Calculated properties

r2SCAN+rVV10 predicts that Rh2CsB2 in I4/mmm, #139 has a formation energy from the elements of -0.25 eV per atom. r2SCAN+rVV10 predicts that AcLiTe2 in R-3m, #166 has a formation energy from the elements of -1.59 eV per atom. r2SCAN+rVV10 gives ordered Zr0.75Ti0.25As in Pm-3m, #221 a formation energy from the elements of -1.18 eV per atom. r2SCAN predicts that defect chalcopyrite ZnGa2Te4 in I-4 has a formation energy from the elements of -0.47 eV per atom. r2SCAN predicts that RhNi3As2 in P4mm, #99 has a formation energy from the elements of -0.28 eV per atom. PBE gives CeRh2In in Fm-3m a formation energy from the elements of -0.61 eV per atom. r2SCAN predicts that WNb3B4 in Amm2, #38 has a formation energy from the elements of -0.75 eV per atom. r2SCAN+rVV10 gives AuBaSi in P6_3/mmc, #194 a formation energy from the elements of -0.65 eV per atom. vdW-DF-cx predicts that calcite-type InBO3 in R-3c has a formation energy from the elements of -2.13 eV per atom. r2SCAN gives Rh2Ba in P4_332, #212 a formation energy from the elements of -0.20 eV per atom. r2SCAN predicts that AcCu3Zn2 in P6/mmm has a formation energy from the elements of -0.17 eV per atom. r2SCAN gives AcCaSi in P6_3/mmc, #194 a formation energy from the elements of -0.38 eV per atom.